r²SCAN+rVV10 gives single In adatom on freestanding single-layer h-BN with an N-centred tetravacancy (central N and its three neighbours removed) (remark: this method missed its lab check) a binding energy (at its deepest site, against the free atom, positive if bound) of 6.32 eV, an energy relative to bulk In (at its deepest site) of -3.67 eV and an energy relative to an adatom on the pristine sheet (at its deepest site) of -6.00 eV.